{"compound": "amorphous In-Ga-Zn oxide (In:Ga:Zn = 5:1:6)", "system": "36 Zn atoms, defect-free, quenched sample 7", "method": "r²SCAN", "remark": "such values missed their lab check; a learned potential made the glass", "⁶⁷Zn C_Q magnitude averaged over all sites [MHz]": 20.5, "⟨abs(C_Q)⟩ of ⁶⁷Zn over the 27 sites with 4 Zn–O bonds each [MHz]": 21.2, "⟨abs(C_Q)⟩ of ⁶⁷Zn over the 8 sites with 5 Zn–O bonds each [MHz]": 18.3}
{"compound": "amorphous phase of In-Ga-Zn-O with 5:1:3 cation stoichiometry", "system": "24 Zn atoms, quenched, defect-free, sample ID 5", "method": "r²SCAN", "remark": "such values missed their lab check; a learned potential made the glass", "⁶⁷Zn C_Q magnitude averaged over all sites [MHz]": 20.2, "⟨abs(C_Q)⟩ of ⁶⁷Zn over the 17 sites with 4 Zn–O bonds each [MHz]": 21.0, "⟨abs(C_Q)⟩ of ⁶⁷Zn over the 7 sites with 5 Zn–O bonds each [MHz]": 18.3}
{"compound": "amorphous phase of In-Ga-Zn-O with 1:4:1 cation stoichiometry", "system": "12 Zn atoms, quenched, defect-free, sample ID 6", "method": "r²SCAN", "remark": "such values missed their lab check; a learned potential made the glass", "⁶⁷Zn C_Q magnitude averaged over all sites [MHz]": 22.8, "⟨abs(C_Q)⟩ of ⁶⁷Zn over the 9 sites with 4 Zn–O bonds each [MHz]": 25.0, "⟨abs(C_Q)⟩ of ⁶⁷Zn over the 3 sites with 5 Zn–O bonds each [MHz]": 16.2}
{"compound": "amorphous phase of In-Ga-Zn-O with 3:2:1 cation stoichiometry", "system": "12 Zn atoms, quenched, defect-free, sample ID 5", "method": "r²SCAN", "remark": "such values missed their lab check; a learned potential made the glass", "⁶⁷Zn C_Q magnitude averaged over all sites [MHz]": 20.1, "⟨abs(C_Q)⟩ of ⁶⁷Zn over the 6 sites with 4 Zn–O bonds each [MHz]": 22.3, "⟨abs(C_Q)⟩ of ⁶⁷Zn over the 5 sites with 5 Zn–O bonds each [MHz]": 17.4}